Computed values

Calculations on the intermetallic NaTh4Ni4 (001) surface (Pmmn) (no spin) with r2SCAN+rVV10 yield a specific surface energy of 0.3 J/m2.